1. HfCo2Si2 (I4/mmm): r²SCAN+SOC (remark: not checked against measurements) areal ballistic conductance for transport normal to the (001) plane 0.740 ×10¹⁵ S/m², areal ballistic conductance for transport normal to the (100) plane 0.492 ×10¹⁵ S/m², areal ballistic conductance for transport normal to the (110) plane 0.472 ×10¹⁵ S/m², areal ballistic conductance for transport normal to the (101) plane 0.527 ×10¹⁵ S/m², areal ballistic conductance for transport normal to the (111) plane 0.500 ×10¹⁵ S/m², orientation-averaged ballistic conductance per unit area 0.580 ×10¹⁵ S/m²
2. cubic platinum bismuth selenide (Pt₃Bi₂Se₂) (I2₁3), DFT-r2SCAN optimised crystal structure: DFT-PBEsol areal ballistic conductance for transport normal to the (001) plane 0.232 ×10¹⁵ S/m², areal ballistic conductance for transport normal to the (110) plane 0.228 ×10¹⁵ S/m², areal ballistic conductance for transport normal to the (111) plane 0.230 ×10¹⁵ S/m²